{"compound": "ordered Hf0.5Zr0.5O2", "space_group": "No. 7", "system": "pair made of C replacing O and La replacing Zr (C_{O}–La_{Zr}), chemically ordered alloy, most stable configuration at every charge state", "method": "DFT-HSE06", "remark": "the supercell may bias an open shell's anisotropy; its two charges lie on unlike sites or axes; a charge isn't stable at this strain; not checked against measurements", "CTL (+1/0) referenced to the valence band edge, +2% in-plane biaxial strain on (001) [eV]": 3.550, "CTL (+1/0) referenced to the valence band edge at +1% strain, uniaxial loading along [100] [eV]": 3.352}